Simulation summary

## Mn (Fm-3m), at 6 GPa
PBEsol results
electronic DOS in a window of about ±0.2 eV centered on the Fermi energy: 1.410 states/eV per atom
Fermi velocity averaged over the Fermi surface: 4.226 10⁵ m/s